First-principles data

## Zr<sub>4</sub>O (R-3), (10-11) facet
PBEsol results
surface energy: 2.03 J/m^2